DFT results

- AlInMnNi (P4/mmm), +3% biaxial strain in the (001) plane, other dimensions held: DFT-LDA average DOS within approximately ±0.2 eV of the Fermi level 0.584 states/eV per atom, spin polarization near the Fermi level -3.52 %, maximum local spin moment 2.549 Bohr magnetons, E_strain 22.50 meV atom⁻¹, average of the two in-plane principal stresses (tension taken as positive) 7.964 GPa
- AgInPI (R3m): GGA-PBE average DOS within approximately ±0.2 eV of the Fermi level 0.291 states/eV per atom, average Fermi velocity 4.476 10⁵ m/s
- Ni2GeSi (Pmm2), +0.8% uniaxial strain along [001]: DFT-LDA average DOS within approximately ±0.2 eV of the Fermi level 0.313 states/eV per atom, average Fermi velocity 5.928 10⁵ m/s
- L10 PtHg: GGA-PBE average DOS within approximately ±0.2 eV of the Fermi level 0.263 states/eV per atom, average Fermi velocity 10.66 10⁵ m/s, G_VRH 33.46 GPa, Young's modulus (Voigt–Reuss–Hill average) 93.33 GPa, elastic stiffness c11 206.7 GPa, elastic stiffness c12 102.9 GPa